Computed values

At the DFT-LDA level, AlAuS2 (space group P4_2/m, No. 84) (remark: doubtful: it includes the strain energy of another functional's geometry) shows an enthalpy of formation of -0.6 eV atom⁻¹.
According to AM05, Au4MgPd4 (space group I4/mmm, No. 139) (remark: doubtful: it includes the strain energy of another functional's geometry) has an enthalpy of formation of -0.3 eV atom⁻¹.
At the r2SCAN-L level, Ag2SiTe4Zn (space group I-42m, No. 121) (remark: doubtful: it includes the strain energy of another functional's geometry) shows an enthalpy of formation of -0.2 eV atom⁻¹.
According to rSCAN, In4NP2Sb (space group P3m1, No. 156) (P3m1-ordered, unlike-pair fraction 10%) (remark: doubtful: it includes the strain energy of another functional's geometry) has an enthalpy of formation of -0.1 eV atom⁻¹.
As measured, CaC2 (I4/mmm) has a formation enthalpy of -62.7 kJ/mol (298 K). At the PBEsol+D3 level, CaC2 (space group I4/mmm) (remark: doubtful: it includes the strain energy of another functional's geometry) shows an enthalpy of formation of 0.1 eV atom⁻¹.
According to DFT (r2SCAN), Al4MgPt5 (space group P4/mmm, No. 123) has an enthalpy of formation of -1.0 eV atom⁻¹.
At the DFT (PBEsol) level, AgAuSn4 (space group Imma, No. 74) (remark: doubtful: it relaxed to a cell whose proportions differ from the given one's by over 8%) shows an enthalpy of formation of -0.1 eV atom⁻¹.
According to r2SCAN+SOC, Au2B2S2SeTe (space group C2, No. 5) has an enthalpy of formation of 0.0 eV atom⁻¹.